{"compound": "InIr4Sc5", "space_group": "P4/mmm, No. 123", "method": "PET-OMat-S (machine-learned potential)", "K_0 [GPa]": 110}
{"compound": "InNb4B2P", "space_group": "P-6m2, No. 187", "method": "GGA-PBEsol", "K_0 [GPa]": 179}
{"compound": "Ga3AuPd4Sr2", "space_group": "P-4m2, No. 115", "method": "GGA-PBEsol", "K_0 [GPa]": 90}
{"compound": "AlHf3N", "space_group": "Cmcm, No. 63", "method": "r²SCAN", "K_0 [GPa]": 163, "observed": "AlHf3N (phase not stated): bulk modulus 149 GPa (ceramic)"}